compound, symmetry, case, observed, functional, remark, result
ordered Hg0.5Zn0.5, P4/mmm, -, -, LDA, doubtful, mean Fermi velocity 13.83 10⁵ m/s
kesterite ZnAg2SiSe4, -, -1% uniaxial deformation along [100], -, PBE0@PBE, -, theoretical band gap 2.43 eV
CaMgAsBr, Pmm2, -, -, PBE, -, formation energy -1.06 eV per atom
Al6Nb3Hf3C10, P-3m1, -, -, PBEsol, -, density 7.235 g/cm³; mean distance to the nearest neighbour 2.102 Å; lattice constant a 3.287 Å; lattice constant c 26.89 Å; mean distance from the Nb site to its 6 nearest neighbours 2.294 Å
ReSTe, P-6m2, -, -, PBE+D3(BJ), -, lattice constant a 3.305 Å; lattice constant c 12.71 Å; density 9.555 g/cm³; mean distance to the nearest neighbour 2.551 Å
La2Ag2ZnSn, Pc, -, -, PET-OMat-S (machine-learned potential), without LO-TO splitting, highest zone-center phonon 180 cm⁻¹
Ge2Sb2S2Te3, Cm, -, -, PBE, -, formation energy -0.08 eV per atom
WSeTe, P63mc, -1.5% biaxial strain in the (0001) plane, -, r2SCAN+D3(BJ), -, "energy relative to the unstrained cell 6.500 meV/atom; mean in-plane stress, positive in tension -3.120 GPa"
GaTlPAs, P222_1, -, -, PBEsol, -, density 6.365 g/cm³; mean distance to the nearest neighbour 2.467 Å
wurtzite magnesium telluride, P6_3mc, "(0001) biaxial strain, ε = -1.5%", "unstrained MgTe (β, wurtzite, P63mc): static permittivity = 6.1", PBEsol, -, static dielectric constant 7.8
WNbS4, Cm, "(100) biaxial strain, ε = -1.2%", -, GFN1-xTB (tight binding), -, "density of states within about 0.2 eV of the Fermi level 0.678 states/eV per atom; mean in-plane stress, positive in tension -2.378 GPa"
ScGaO3, P3m1, -, -, PBE+D3(BJ), -, shear modulus (Hill average) 52.34 GPa; Young's modulus (Hill average) 131.8 GPa; elastic constant C11 290.8 GPa; elastic constant C12 106.6 GPa; elastic constant C13 45.83 GPa